DFT results

compound; space group; method; remark; mixing energy relative to Nb4N5 and Nb4C5 in the I4/m structure [meV per atom]
monoclinic Nb4C3N2; C2/m, #12; r2SCAN; doubtful: it includes the strain energy of another functional's geometry; -44.25